Calculated properties

free-standing (211) slab of antipolar orthorhombic (Pbca) Hf0.5Zr0.5O2 with 5 cation layers, Miller indices referred to a 10.0 × 5.2 × 5.1 Å cell, alternating Hf and Zr planes, 4 O each replaced by 2 F per surface per 90 Å² cell
functional: r2SCAN+rVV10
remark: not checked against measurements
mean bond length of F bound to 1 cation (at the face with the lower vacuum level): 1.91 Å
mean Bader charge of F bound to 1 cation (at the face with the lower vacuum level): -0.69 e
average bond length of 2-fold coordinated F at the surface with the lower vacuum level: 2.15 angstrom
mean Bader (AIM) charge per F atom bonded to 2 cations at the face whose vacuum level lies lower: -0.76 e
average bond length of 3-fold coordinated F at the surface with the lower vacuum level: 2.30 angstrom
mean Bader (AIM) charge per F atom bonded to 3 cations at the face whose vacuum level lies lower: -0.80 e